Simulation summary

| Compound | Space group | System | Method | Remark | Result |
|---|---|---|---|---|---|
| (100) AsIn2Pd3 surface | Cmc2_1 | 11.6 Å film | HISS | doubtful: it includes the strain energy of another functional's geometry | surface energy 1.13 J/m2 |
| GeO6SiSn | P312 | - | MACE-MPA-0 (machine-learned potential) | - | formation energy -2.11 eV/atom |
| (11-20) HInKSb surface | R3m | 11.3 Å film | HSE | - | distance between the film's outermost nuclei 9.729 Å; shortest distance between two atoms 1.813 Å |
| (010) BaCF surface | C2/m | 4.3 Å film | PET-MAD-S 1.6 (machine-learned potential) | - | surface energy 0.51 J/m2 |